First-principles data

formula  space group  system  method  dissolution energy of copper [eV]  dissolution energy of copper at saturation [eV]  relaxation volume of the Cu solute [Å3]  ΔH_sol(saturation) − ΔH_sol(elemental reference) [eV]
AlCo6Si  P4/mmm  dilute Cu dopant  DFT (r2SCAN)  0.42  0.42  1.1  0.00
Ti4CN3  R-3m  dilute Cu solute  DFT (r2SCAN)  2.53  2.53  0.7  0.00